Sc2GeO4 (Fd-3m), P = 4 GPa
functional: PET-OMat-S (machine-learned potential)
atomic volume: 13.1 Å3/atom

Au7Cu (I4/mmm)
functional: DFT-HSE06
atomic volume: 16.9 Å3/atom

C6H3Br3 (C2/c)
functional: r2SCAN+D3(BJ)+SOC
atomic volume: 16.1 Å3/atom

NaBa2O6At (Fm-3m)
functional: PET-MAD-S 1.6 (machine-learned potential)
atomic volume: 15.3 Å3/atom

TiNiCu4Al2 (Pmmm), biaxially strained by +2% in the (010) plane
functional: EAM (force field)
atomic volume: 14.2 Å3/atom

AuPd2CoSn2 (P3m1)
functional: DFT-HSE06
atomic volume: 16.3 Å3/atom

Al4AsSb3 (Pc)
functional: DFT-HSE06
atomic volume: 27.6 Å3/atom

MnFeCo3Ni3 (Cccm), biaxially strained by -1% in the (001) plane
functional: MEAM (force field)
atomic volume: 11.2 Å3/atom

Ga2AlN2Sb (P3m1)
functional: DFT-r2SCAN
atomic volume: 16.4 Å3/atom

InGa6P7 (I-4m2)
functional: DFT-r2SCAN
atomic volume: 21.0 Å3/atom

Pt3O8 (R-3)
functional: DFT-r2SCAN
atomic volume: 10.7 Å3/atom

Nb2Co3Al3 (P4mm)
functional: DFT-PBEsol
atomic volume: 13.5 Å3/atom